First-principles data

Formula; System; Functional; Remark; Result
coherent, periodic multilayer of rock-salt-type MgO and CaO with layers parallel to (110); repeat unit of 1 then 1 cation planes, zero applied stress, space group P4/mmm, axes a ≤ b of the pseudocubic cell; PBEsol on r²SCAN+rVV10 geometries; not checked against measurements; "mean Born effective charge Z*aa of Mg 2.08 e; average Born effective charge of Mg along the b axis 2.08 e; mean Born effective charge Z*cc of Mg 2.14 e; mean Born effective charge Z*aa of Ca 2.36 e; average Born effective charge of Ca along the b axis 2.36 e; mean Born effective charge Z*cc of Ca 2.27 e"
rutile TiO2 with 1 Mg_Ti and 1 V_O per 8-f.u. cell; pseudomorphic (110) film on IrO2, lowest-energy arrangement identified, monoclinic Cm, parent rutile axes, a ≤ b; PBEsol on r²SCAN+rVV10 geometries; "not checked against measurements; for one orientation of the dopants"; "mean Born effective charge Z*aa of Mg 2.38 e; average Born effective charge of Mg along the b axis 2.38 e; mean Born effective charge Z*cc of Mg 2.29 e; mean Born effective charge Z*aa of Ti 5.67 e; average Born effective charge of Ti along the b axis 5.67 e; mean Born effective charge Z*cc of Ti 6.05 e"
MgO:Sr (rock salt, 4 Sr_Mg in 16 f.u.); single quasirandom supercell with P1 symmetry at zero stress, pseudocubic axes a, b, c from shortest to longest; PBEsol on r²SCAN+rVV10 geometries; not checked against measurements; "mean Born effective charge Z*aa of Mg 2.05 e; average Born effective charge of Mg along the b axis 2.05 e; mean Born effective charge Z*cc of Mg 2.04 e; mean Born effective charge Z*aa of Sr 2.40 e; average Born effective charge of Sr along the b axis 2.40 e; mean Born effective charge Z*cc of Sr 2.57 e"
coherent, periodic multilayer of rock-salt-type MgO and BeO with layers parallel to (001); alternating 1 and 1 cation layers, zero stress, space group P21, pseudocubic axes with a ≤ b; PBEsol on r²SCAN+rVV10 geometries; "not checked against measurements; the rock-salt cell is probably only metastable"; "mean Born effective charge Z*aa of Mg 2.00 e; average Born effective charge of Mg along the b axis 2.02 e; mean Born effective charge Z*cc of Mg 1.94 e; mean Born effective charge Z*aa of Be 1.84 e; average Born effective charge of Be along the b axis 1.51 e; mean Born effective charge Z*cc of Be 1.83 e"
NaCl-type MgO; biaxially strained (111) film, ε = -1%, space group R-3m, pseudo-cubic frame with a ≤ b ≤ c; PBEsol on r²SCAN+rVV10 geometries; not checked against measurements; "mean Born effective charge Z*aa of Mg 1.96 e; average Born effective charge of Mg along the b axis 1.96 e; mean Born effective charge Z*cc of Mg 1.96 e; mean Born effective charge Z*aa of O -1.96 e; average Born effective charge of O along the b axis -1.96 e; mean Born effective charge Z*cc of O -1.96 e"
rutile TiO2 with 1 Mg for Ti and 1 O vacancy in 8 formula units; lowest arrangement found, (101) film clamped to the lattice of MoO2, space group P1, the ideal rutile cell's axes; PBEsol on r²SCAN+rVV10 geometries; "not checked against measurements; for one orientation of the dopants"; "mean Born effective charge Z*aa of Mg 2.31 e; average Born effective charge of Mg along the b axis 2.33 e; mean Born effective charge Z*cc of Mg 2.40 e; mean Born effective charge Z*aa of Ti 5.03 e; average Born effective charge of Ti along the b axis 5.17 e; mean Born effective charge Z*cc of Ti 6.30 e"